Task: estimate the r2SCAN result for ErGa3 in Pm-3m.
Answer: ω_log (r2SCAN) 12.3 meV, clean-limit London penetration depth (r2SCAN) 35 nm, ξ_clean (r²SCAN) 240 nm, r2SCAN superconducting gap anisotropy on the Fermi surface 27 %, λ⟨ω²⟩ (r2SCAN) 138 meV² and depairing current density Jd of the defect-free crystal 35 MA/cm²